DFT results

* single rhenium atom on free-standing graphene with a divacancy whose 4 rim carbons each carry one H: r2SCAN+rVV10 (remark: this method missed its lab check; the highest hop lies on one face, not in the crossing) formation energy of the pass-through transition state, referenced to bulk Re 7.41 eV, energy difference between the penetration transition state and an adatom on the pristine sheet, positive if the transition state is higher -0.38 eV